Computed values

gaseous GeCl2(OH)2 (name: dichlorodihydroxygermane) was studied in ωB97M-V//ωB97X-D3(BJ), where its change in the cation's energy on relaxing from the neutral's geometry equals -0.77 eV. TiB (Pnma) was studied in r2SCAN + SOC (remark: not checked against measurements), where its product ρλ of resistivity and mean free path (constant mean free path, along a) equals 18.2 ×10⁻¹⁶ Ω m², its product ρλ of resistivity and mean free path (constant mean free path, along b) equals 6.00 ×10⁻¹⁶ Ω m², its product ρλ of resistivity and mean free path (constant mean free path, along c) equals 15.6 ×10⁻¹⁶ Ω m² and its product ρλ of resistivity and mean free path (constant mean free path, averaged over directions) equals 10.5 ×10⁻¹⁶ Ω m².